DFT results

Crystal, Case, Theory, Remark, Result
near-interface Si_C defect in SiO2/4H-SiC(11-20), "3.8 Å past interface 1 into 4H-SiC, position bonded to 4 silicon atoms", HSE06 hybrid DFT, one site in one model, "total spin magnetisation in charge state +2 2 μ_B; minimum bond length at the Si atom (Si–Si bond), charge state +2 2.174 Å; atomic charge of Si in the intrinsic atomic orbital basis, charge state +2 0.01 e; largest atomic Hirshfeld spin population, on Si, charge state +2 0.44 μ_B"
interstitial Cu near the interface of SiO2 on Si(001) (model 2), "2.7 Å into the Si from interface 1, bonded to 1 O + 6 Si at charge +1, bonded to 1 O + 1 Si at charge -1", HSE06 hybrid DFT, one site in one model, "total spin magnetisation in charge state 0 1 μ_B; closest-neighbor bond length of the Cu atom, to Si, charge state 0 2.363 Å; atomic charge of Cu in the intrinsic atomic orbital basis, charge state 0 0.71 e; largest atomic Hirshfeld spin population, on Si, charge state 0 0.11 μ_B"
Si4O5N2 on Si(001), "Si dangling bond (backed by three Si, a model of the Pb1 centre) with As in place of the Si near the interface, 1.1 Å into the Si from interface 2", HSE06 hybrid DFT, one site in one model, "total spin magnetisation in charge state +2 0.00 μ_B; closest-neighbor bond length of the As atom, to O, charge state +2 2.155 Å; atomic charge of As in the intrinsic atomic orbital basis, charge state +2 0.30 e"
an O vacancy with 2 N in place of 2 O beside it near the interface of amorphous HfO2 on amorphous SiO2, 0.3 Å into the amorphous HfO2 from interface 1, HSE06 hybrid DFT, one site in one model; involves a charge at which two N have bonded as N2 or its anion; the defect moves or rebonds away from this site, total spin magnetisation in charge state +6 0.00 μ_B
an O vacancy near the interface of Al2O3 on In0.5Ga0.5As(110), "2.5 Å into the amorphous Al2O3 from interface 2, the lower (110) face of In0.5Ga0.5As against Al2O3, at a site bonded to 3 Al", HSE06 hybrid DFT, one site in one model, "total spin magnetisation in charge state +1 1 μ_B; shortest Al-Al distance across the vacancy in charge state +1 3.80 Å; largest atomic Hirshfeld spin population, on Al, charge state +1 0.52 μ_B"
V_O + 2H defect close to the interface of SiO2 on the polar faces of GaN, "a-SiO2/GaN(0001) Ga-face, interface 1, 0.7 Å into the a-SiO2", HSE06 hybrid DFT, one site in one model; the passivant doesn't stay bonded at the defect, total spin magnetisation in charge state +4 0.00 μ_B
interstitial H in the Si2N2O/Si(001) interface region, "within amorphous Si2N2O, 4.5 Å off interface 2, attached to 1 N in charge state q = +1, to 1 N in charge state q = -1", HSE06 hybrid DFT, one site in one model, "total spin magnetisation in charge state 0 1 μ_B; atomic charge of H in the intrinsic atomic orbital basis, charge state 0 -0.03 e; largest atomic Hirshfeld spin population, on H, charge state 0 0.42 μ_B"
interstitial H near the amorphous SiO2/β-Ga2O3(-201) interface, "1.6 Å inside a-SiO2 from interface 2, coordinated by 1 O (q = +1) or 1 Ga (q = -1)", HSE06 hybrid DFT, one site in one model, "total spin magnetisation in charge state -1 0.00 μ_B; closest-neighbor bond length of the H atom, to Ga, charge state -1 1.536 Å; atomic charge of H in the intrinsic atomic orbital basis, charge state -1 -0.12 e"